Relaxed structures from a DFT study of Cd on Si's site at the perfect 60° dislocation in Si (Fd-3m)

They can include metastable forms and reference structures, such as a clean host or a free molecule. Learned potentials proposed many of the starting structures, and made any amorphous part.

The defect in the dipole's cell (CdSi575, charge -1, net moment 1 μB), relaxed in r2SCAN:
576
Lattice="18.2425 -18.9558 -1.0481 21.6862 18.9558 0.6063 0 0 15.3992" pbc="T T T"
Si 23.812 -0.396 -0.19
Si 25.946 0.464 -0.208
Si 17.62 -2.762 -0.066
Si 19.822 -16.204 0.008
Si 22.105 -15.409 0.02
Si 20.049 -6.722 0.048
Si 22.258 -5.924 0.046
Si 15.473 -3.599 0.004
Si 22.089 -3.558 -0.039
Si 24.289 -2.736 -0.032
Si 15.501 -15.417 0.065
Si 15.644 -13.071 0.133
Si 22.268 -13.044 0.069
Si 24.538 -12.285 0.11
Si 17.848 -12.245 0.086
Si 17.892 -9.888 0.104
Si 24.583 -9.898 0.107
Si 20.101 -9.085 0.079
Si 13.499 -6.836 0.143
Si 26.854 -6.691 0.123
Si 15.639 -5.952 0.084
Si 11.298 -3.181 0.14
Cd 29.235 -3.247 0.071
Si 13.538 -9.154 0.173
Si 26.829 -9.099 0.168
Si 29.093 -5.85 0.218
Si 11.339 -9.885 0.341
Si 10.893 -0.933 0.328
Si 31.708 -2.556 0.4
Si 9.128 -6.144 0.48
Si 38.803 -0.424 0.511
Si 32.326 -0.284 0.451
Si 34.562 0.441 0.517
Si 6.913 -6.785 0.603
Si 9.144 -3.859 0.586
Si 34.977 2.76 0.729
Si 4.995 -2.747 0.755
Si 30.79 3.837 0.894
Si 33.022 6.766 0.878
Si 5.439 -0.412 0.967
Si 7.712 0.31 1.036
Si 1.151 0.41 0.972
Si 30.807 6.122 1
Si 29.055 0.888 1.141
Si 8.402 2.619 1.132
Si 28.596 9.865 1.14
Si 28.64 3.139 1.333
Si 10.842 3.289 1.341
Si 10.842 5.742 1.296
Si 26.438 6.814 1.335
Si 13.087 9.053 1.317
Si 26.397 9.133 1.308
Si 24.304 13.068 1.349
Si 17.674 5.913 1.434
Si 24.29 5.944 1.396
Si 13.096 6.63 1.36
Si 19.885 6.712 1.432
Si 19.834 9.075 1.403
Si 15.342 9.862 1.377
Si 22.046 9.881 1.378
Si 22.097 12.24 1.396
Si 15.392 12.258 1.376
Si 17.667 13.022 1.416
Si 24.464 15.419 1.418
Si 15.621 2.723 1.495
Si 22.303 2.752 1.541
Si 17.828 3.548 1.515
Si 24.449 3.595 1.473
Si 17.849 15.391 1.465
Si 20.13 16.188 1.476
Si 13.974 -0.459 1.672
Si 20.532 -0.411 1.724
Si 16.112 0.387 1.66
Si 22.707 0.409 1.728
Si 27.155 -0.26 1.757
Si 18.761 -15.4 1.946
Si 18.746 -3.569 1.876
Si 25.493 -3.505 1.943
Si 14.373 -2.809 1.924
Si 20.926 -2.76 1.865
Si 16.527 -16.236 1.97
Si 18.93 -13.039 2.001
Si 21.167 -12.24 1.995
Si 21.218 -9.872 2.005
Si 16.794 -9.099 2.035
Si 23.455 -9.084 2.02
Si 16.736 -6.746 2.01
Si 23.42 -6.702 1.982
Si 18.92 -5.93 1.965
Si 25.656 -5.894 2.01
Si 12.363 -3.91 2.044
Si 14.576 -12.262 2.067
Si 14.61 -9.926 2.094
Si 27.976 -9.929 2.111
Si 30.236 -6.675 2.132
Si 12.434 -6.192 2.121
Si 27.653 -2.553 2.075
Si 32.519 -5.877 2.245
Si 10.235 -9.166 2.304
Si 32.727 -3.485 2.294
Si 31.191 0.709 2.252
Si 10.229 -6.866 2.365
Si 35.043 -2.766 2.377
Si 35.524 -0.426 2.441
Si 8.127 -2.952 2.546
Si 37.786 0.382 2.46
Si 5.866 -5.964 2.552
Si 5.941 -3.638 2.648
Si 33.957 3.615 2.67
Si 10.847 -0.9 2.773
Si 31.751 2.934 2.76
Si 34.055 5.944 2.775
Si 2.195 -0.398 2.898
Si 4.482 0.404 2.937
Si 8.57 -0.67 2.957
Si 4.954 2.741 2.994
Si 29.715 6.825 2.975
Si 29.696 9.128 3.036
Si 7.3 3.462 3.06
Si 7.419 5.852 3.092
Si 27.55 6.042 3.24
Si 9.708 6.594 3.199
Si 11.977 9.87 3.245
Si 25.308 9.934 3.227
Si 12.149 2.623 3.321
Si 14.286 5.873 3.308
Si 16.519 6.692 3.347
Si 23.186 6.733 3.32
Si 16.48 9.072 3.311
Si 23.134 9.087 3.296
Si 18.719 9.861 3.328
Si 18.775 12.23 3.338
Si 25.345 12.261 3.26
Si 21.016 13.032 3.333
Si 25.543 2.818 3.421
Si 14.396 3.492 3.384
Si 21.17 3.561 3.447
Si 27.644 3.715 3.363
Si 21.003 5.919 3.364
Si 21.2 15.392 3.391
Si 23.442 16.22 3.373
Si 12.688 0.305 3.5
Si 18.989 2.749 3.462
Si 17.218 -0.424 3.628
Si 19.38 0.402 3.62
Si 23.916 -0.389 3.675
Si 26.072 0.515 3.686
Si 15.483 -3.603 3.85
Si 22.081 -3.556 3.818
Si 17.628 -2.768 3.792
Si 24.287 -2.743 3.839
Si 19.827 -16.196 3.861
Si 15.466 -15.432 3.901
Si 22.108 -15.395 3.871
Si 22.273 -13.029 3.919
Si 17.839 -12.253 3.934
Si 20.098 -9.087 3.928
Si 20.047 -6.722 3.894
Si 15.638 -5.958 3.94
Si 22.259 -5.924 3.893
Si 29.079 -3.319 3.947
Si 11.22 -3.001 3.852
Si 15.629 -13.079 3.972
Si 24.546 -12.267 3.957
Si 17.887 -9.893 3.953
Si 24.593 -9.874 3.954
Si 26.849 -9.077 4.013
Si 13.511 -6.875 4.048
Si 26.838 -6.651 3.964
Si 29.093 -5.774 4.012
Si 13.542 -9.185 4.052
Si 11.336 -9.907 4.197
Si 31.528 -2.643 4.169
Si 32.068 -0.304 4.2
Si 9.137 -6.099 4.318
Si 34.412 0.409 4.323
Si 6.923 -6.759 4.445
Si 9.137 -3.8 4.409
Si 38.82 -0.428 4.371
Si 5.021 -2.748 4.622
Si 34.924 2.735 4.561
Si 33.013 6.741 4.737
Si 1.144 0.419 4.821
Si 30.802 3.783 4.768
Si 5.54 -0.424 4.859
Si 30.799 6.081 4.863
Si 7.883 0.288 4.975
Si 8.435 2.624 4.993
Si 28.6 9.889 4.984
Si 26.425 6.855 5.13
Si 26.394 9.166 5.128
Si 10.857 3.295 5.201
Si 10.848 5.744 5.152
Si 24.291 5.953 5.242
Si 13.103 6.62 5.222
Si 13.096 9.036 5.18
Si 15.345 9.859 5.231
Si 22.046 9.883 5.228
Si 22.098 12.242 5.249
Si 15.393 12.254 5.222
Si 24.31 13.064 5.212
Si 15.609 2.724 5.342
Si 28.715 2.981 5.32
Si 24.439 3.601 5.333
Si 17.67 5.91 5.286
Si 19.883 6.709 5.285
Si 19.834 9.074 5.255
Si 17.671 13.016 5.269
Si 17.876 15.381 5.332
Si 24.479 15.418 5.283
Si 20.146 16.185 5.337
Si 22.296 2.756 5.384
Si 17.822 3.542 5.365
Si 13.84 -0.504 5.495
Si 16.006 0.376 5.495
Si 22.707 0.411 5.545
Si 20.544 -0.413 5.555
Si 18.748 -3.574 5.733
Si 20.926 -2.761 5.721
Si 27.243 -0.315 5.666
Si 16.507 -16.233 5.811
Si 18.75 -15.403 5.794
Si 21.165 -12.241 5.847
Si 23.415 -6.704 5.833
Si 18.926 -5.932 5.816
Si 12.288 -3.742 5.806
Si 25.534 -3.508 5.781
Si 14.372 -2.813 5.76
Si 27.785 -2.638 5.837
Si 18.924 -13.042 5.851
Si 14.591 -12.278 5.922
Si 21.216 -9.873 5.855
Si 16.798 -9.098 5.886
Si 23.455 -9.085 5.871
Si 16.744 -6.744 5.861
Si 12.386 -6.066 5.937
Si 25.651 -5.891 5.871
Si 14.627 -9.953 5.954
Si 27.975 -9.914 5.96
Si 30.226 -6.607 5.982
Si 10.238 -9.147 6.145
Si 32.518 -5.868 6.09
Si 32.639 -3.476 6.122
Si 10.22 -6.845 6.205
Si 34.993 -2.756 6.19
Si 35.466 -0.418 6.248
Si 31.372 0.65 6.218
Si 37.755 0.385 6.287
Si 5.884 -5.959 6.407
Si 8.19 -2.952 6.419
Si 29.092 0.88 6.402
Si 5.988 -3.63 6.511
Si 33.997 3.62 6.534
Si 31.81 2.933 6.633
Si 34.071 5.946 6.63
Si 2.179 -0.393 6.731
Si 4.446 0.417 6.748
Si 4.956 2.749 6.836
Si 29.706 6.846 6.815
Si 8.773 -0.728 6.915
Si 7.302 3.481 6.9
Si 7.42 5.868 6.938
Si 29.699 9.146 6.877
Si 9.71 6.607 7.046
Si 27.573 3.889 7.131
Si 27.5 6.172 7.058
Si 23.139 9.093 7.145
Si 11.965 9.908 7.071
Si 25.327 9.91 7.086
Si 25.365 12.247 7.116
Si 12.152 2.591 7.181
Si 14.394 3.478 7.242
Si 14.285 5.86 7.166
Si 21.011 5.917 7.213
Si 16.516 6.687 7.199
Si 23.192 6.743 7.168
Si 16.48 9.068 7.164
Si 18.718 9.857 7.181
Si 18.772 12.225 7.191
Si 21.012 13.027 7.185
Si 21.201 15.386 7.248
Si 23.433 16.224 7.22
Si 18.99 2.749 7.31
Si 25.557 2.797 7.25
Si 21.173 3.557 7.298
Si 17.214 -0.421 7.441
Si 12.752 0.278 7.424
Si 19.388 0.402 7.449
Si 23.818 -0.401 7.51
Si 25.958 0.444 7.499
Si 17.611 -2.764 7.633
Si 19.824 -16.2 7.708
Si 22.11 -15.401 7.721
Si 20.047 -6.723 7.747
Si 22.258 -5.926 7.746
Si 15.466 -3.6 7.703
Si 22.1 -3.559 7.659
Si 24.311 -2.739 7.676
Si 15.48 -15.434 7.765
Si 15.634 -13.083 7.833
Si 22.275 -13.033 7.769
Si 17.84 -12.252 7.786
Si 24.549 -12.268 7.81
Si 17.889 -9.892 7.804
Si 24.595 -9.873 7.807
Si 20.1 -9.087 7.779
Si 13.497 -6.836 7.843
Si 26.842 -6.643 7.822
Si 15.638 -5.953 7.784
Si 29.093 -3.3 7.834
Si 11.299 -3.182 7.84
Si 13.537 -9.154 7.872
Si 26.851 -9.071 7.868
Si 29.097 -5.755 7.89
Si 11.338 -9.884 8.041
Si 10.894 -0.934 8.029
Si 31.542 -2.636 8.056
Si 32.227 -0.324 8.145
Si 9.128 -6.144 8.18
Si 38.799 -0.424 8.212
Si 34.505 0.395 8.216
Si 6.914 -6.785 8.303
Si 9.145 -3.859 8.286
Si 34.946 2.731 8.427
Si 5.003 -2.747 8.455
Si 30.792 3.838 8.595
Si 33.022 6.766 8.578
Si 5.443 -0.411 8.667
Si 7.716 0.311 8.736
Si 1.15 0.412 8.673
Si 30.807 6.124 8.7
Si 29.043 0.913 8.849
Si 8.404 2.62 8.832
Si 28.596 9.865 8.84
Si 28.636 3.162 9.037
Si 10.844 3.291 9.041
Si 10.842 5.745 8.996
Si 26.437 6.817 9.036
Si 13.084 9.066 9.019
Si 26.397 9.134 9.008
Si 24.306 13.066 9.05
Si 17.675 5.913 9.134
Si 24.289 5.949 9.089
Si 13.095 6.636 9.062
Si 19.887 6.71 9.132
Si 19.837 9.073 9.103
Si 15.342 9.866 9.077
Si 22.047 9.88 9.078
Si 22.099 12.238 9.097
Si 15.386 12.262 9.077
Si 17.663 13.023 9.116
Si 24.474 15.417 9.119
Si 15.623 2.718 9.195
Si 22.303 2.751 9.236
Si 17.827 3.547 9.215
Si 24.448 3.601 9.16
Si 17.832 15.392 9.167
Si 20.122 16.189 9.177
Si 13.974 -0.46 9.372
Si 20.529 -0.411 9.418
Si 16.113 0.384 9.36
Si 22.704 0.407 9.424
Si 27.174 -0.287 9.452
Si 18.757 -15.399 9.644
Si 18.741 -3.571 9.569
Si 25.536 -3.494 9.64
Si 14.371 -2.81 9.624
Si 20.919 -2.761 9.553
Si 16.52 -16.238 9.668
Si 18.929 -13.039 9.7
Si 21.168 -12.238 9.695
Si 21.22 -9.87 9.704
Si 16.792 -9.101 9.734
Si 23.457 -9.079 9.722
Si 16.735 -6.747 9.709
Si 23.419 -6.698 9.684
Si 18.918 -5.931 9.664
Si 25.654 -5.88 9.725
Si 12.361 -3.911 9.745
Si 27.781 -2.604 9.7
Si 14.573 -12.265 9.766
Si 14.609 -9.928 9.793
Si 27.974 -9.917 9.814
Si 12.434 -6.193 9.821
Si 30.221 -6.607 9.855
Si 10.235 -9.165 10.004
Si 32.516 -5.875 9.954
Si 32.631 -3.488 10.003
Si 31.167 0.707 9.971
Si 10.229 -6.865 10.065
Si 34.989 -2.762 10.055
Si 35.502 -0.43 10.139
Si 8.129 -2.953 10.247
Si 37.773 0.381 10.155
Si 5.867 -5.965 10.252
Si 5.945 -3.639 10.349
Si 33.953 3.61 10.37
Si 10.848 -0.901 10.474
Si 31.748 2.933 10.462
Si 34.053 5.941 10.474
Si 2.199 -0.398 10.595
Si 4.485 0.406 10.634
Si 8.571 -0.671 10.657
Si 4.957 2.743 10.692
Si 29.714 6.826 10.675
Si 29.696 9.129 10.736
Si 7.302 3.466 10.758
Si 7.421 5.858 10.792
Si 27.549 6.045 10.942
Si 9.71 6.601 10.898
Si 11.963 9.908 10.928
Si 25.31 9.934 10.928
Si 12.15 2.623 11.021
Si 14.288 5.87 11.003
Si 16.519 6.694 11.046
Si 23.188 6.732 11.018
Si 16.48 9.075 11.012
Si 23.136 9.085 10.996
Si 18.72 9.86 11.026
Si 18.773 12.229 11.037
Si 25.347 12.26 10.96
Si 21.015 13.03 11.031
Si 25.539 2.826 11.098
Si 14.398 3.489 11.081
Si 21.172 3.56 11.144
Si 27.643 3.72 11.072
Si 21.005 5.918 11.063
Si 21.206 15.39 11.084
Si 23.447 16.22 11.068
Si 12.69 0.304 11.2
Si 18.99 2.748 11.16
Si 17.219 -0.426 11.327
Si 19.38 0.401 11.318
Si 23.91 -0.384 11.369
Si 26.061 0.533 11.357
Si 15.484 -3.604 11.548
Si 22.076 -3.554 11.494
Si 17.629 -2.769 11.489
Si 24.277 -2.74 11.515
Si 19.827 -16.196 11.556
Si 15.465 -15.433 11.601
Si 22.107 -15.394 11.568
Si 22.273 -13.029 11.618
Si 17.838 -12.253 11.633
Si 20.098 -9.087 11.627
Si 20.048 -6.722 11.594
Si 15.638 -5.959 11.639
Si 22.259 -5.922 11.595
Si 11.221 -3.001 11.554
Si 15.629 -13.079 11.671
Si 24.546 -12.265 11.658
Si 17.887 -9.893 11.652
Si 24.593 -9.872 11.656
Si 26.849 -9.073 11.719
Si 13.511 -6.875 11.747
Si 26.837 -6.646 11.677
Si 29.048 -3.294 11.715
Si 13.541 -9.186 11.752
Si 29.086 -5.754 11.763
Si 11.336 -9.908 11.896
Si 31.504 -2.641 11.925
Si 32.062 -0.306 11.916
Si 9.137 -6.099 12.018
Si 34.408 0.407 12.03
Si 6.924 -6.759 12.145
Si 9.138 -3.8 12.111
Si 38.819 -0.429 12.061
Si 5.021 -2.748 12.32
Si 34.922 2.733 12.262
Si 33.011 6.74 12.436
Si 1.144 0.419 12.513
Si 30.797 3.78 12.471
Si 5.541 -0.424 12.557
Si 30.798 6.078 12.562
Si 7.883 0.288 12.673
Si 8.435 2.624 12.692
Si 28.6 9.889 12.684
Si 10.848 5.745 12.849
Si 26.425 6.854 12.833
Si 26.395 9.165 12.829
Si 10.858 3.296 12.898
Si 24.292 5.95 12.94
Si 13.102 6.625 12.905
Si 13.093 9.044 12.862
Si 15.343 9.864 12.929
Si 22.047 9.88 12.928
Si 22.099 12.24 12.948
Si 15.387 12.261 12.939
Si 24.31 13.063 12.91
Si 15.611 2.723 13.041
Si 28.715 2.963 13.022
Si 24.44 3.598 13.024
Si 17.672 5.909 12.985
Si 19.884 6.708 12.984
Si 19.835 9.073 12.954
Si 17.667 13.017 12.965
Si 17.866 15.382 13.004
Si 24.48 15.418 12.98
Si 20.14 16.185 13.016
Si 22.296 2.757 13.082
Si 17.825 3.541 13.064
Si 13.842 -0.504 13.195
Si 16.008 0.375 13.194
Si 22.705 0.414 13.242
Si 20.543 -0.412 13.252
Si 27.196 -0.275 13.326
Si 18.752 -3.573 13.428
Si 20.93 -2.761 13.41
Si 16.513 -16.232 13.508
Si 18.754 -15.403 13.491
Si 18.926 -13.042 13.549
Si 21.165 -12.242 13.545
Si 23.42 -6.704 13.535
Si 18.928 -5.931 13.515
Si 12.291 -3.742 13.507
Si 25.484 -3.5 13.454
Si 14.376 -2.813 13.461
Si 27.645 -2.557 13.51
Si 14.592 -12.277 13.622
Si 21.216 -9.874 13.554
Si 16.799 -9.097 13.585
Si 23.453 -9.086 13.573
Si 16.745 -6.743 13.56
Si 12.386 -6.067 13.637
Si 25.654 -5.887 13.584
Si 14.628 -9.952 13.653
Si 27.976 -9.92 13.663
Si 30.225 -6.644 13.71
Si 10.238 -9.148 13.844
Si 32.511 -5.856 13.806
Si 32.693 -3.458 13.85
Si 10.221 -6.846 13.905
Si 35.026 -2.759 13.875
Si 35.484 -0.416 13.946
Si 31.377 0.644 13.937
Si 37.765 0.385 13.981
Si 5.883 -5.959 14.107
Si 8.188 -2.952 14.119
Si 29.088 0.849 14.096
Si 5.986 -3.629 14.212
Si 33.998 3.621 14.236
Si 31.81 2.931 14.333
Si 34.071 5.947 14.329
Si 2.175 -0.394 14.427
Si 4.443 0.416 14.445
Si 4.954 2.747 14.534
Si 29.706 6.845 14.515
Si 8.771 -0.728 14.614
Si 7.3 3.478 14.598
Si 7.418 5.863 14.637
Si 29.7 9.145 14.576
Si 9.708 6.604 14.744
Si 27.575 3.88 14.831
Si 27.503 6.164 14.758
Si 23.14 9.089 14.846
Si 11.974 9.89 14.76
Si 25.326 9.91 14.787
Si 25.364 12.247 14.815
Si 12.152 2.592 14.88
Si 14.393 3.481 14.936
Si 14.283 5.865 14.858
Si 21.011 5.918 14.914
Si 16.516 6.688 14.896
Si 23.195 6.737 14.869
Si 16.478 9.068 14.861
Si 18.716 9.859 14.877
Si 18.772 12.227 14.888
Si 21.011 13.027 14.881
Si 21.192 15.387 14.937
Si 23.427 16.224 14.913
Si 18.992 2.749 15.01
Si 25.549 2.807 14.952
Si 21.175 3.558 14.999
Si 17.217 -0.42 15.142
Si 12.752 0.278 15.123
Si 19.392 0.401 15.15
